DFT results

Crystal  Symmetry  Method  Volume [Å³ per atom]
BaCo12B6  R-3m, rhombohedral  r2SCAN  10.2
OsC3O3I3  P-1  r2SCAN+D3  24.4
Ta5Si3B  P6_3/mcm, hexagonal  PBE  14.8
CrHF2  C2/c  r2SCAN+U  11.0
Sr3Os2O9  R-3m, rhombohedral  PBE  12.9
AgAl3Te5  Cc  r2SCAN  31.6
LaB8  R-3m, rhombohedral  PBE  8.5
(Br2)(Cl2)(ICl3)  P1, triclinic  HSE06+D3  31.4
OsC2O2I2  C2/c, monoclinic  r2SCAN+D3  23.5
Cs4Fe3RuO8  P-4, tetragonal  r2SCAN  18.9
Ta4ReNi4Os  P4/mmm  PBE  14.5
CuPdS2  Pmna, orthorhombic  r2SCAN  18.4